{"compound": "PdBr2", "space_group": "Pnnm", "method": "r2SCAN+rVV10", "highest zone-centre vibrational wavenumber excluding the longitudinal-optical (LO) shift [1/cm]": 241, "frequency ω of the phonon with the highest Raman intensity [1/cm]": 172, "dS/dΩ of the strongest Raman line with ω > 50 cm⁻¹ [10⁻⁹ per cm and steradian]": 102652, "combined scattering efficiency of all Raman peaks above 50 cm⁻¹ (longitudinal optical phonons omitted) [10⁻⁹ per cm and steradian]": 124570, "integrated intensity of the strongest Raman peak relative to the total above 50 cm⁻¹ (LO modes excluded) [%]": 82}
{"compound": "CsCd4As3", "space_group": "P4/mmm", "method": "r2SCAN", "highest zone-centre vibrational wavenumber excluding the longitudinal-optical (LO) shift [1/cm]": 183, "lowest optical phonon frequency [1/cm]": 38, "vibrational frequency of cesium moving in phase with its own copies [1/cm]": 43}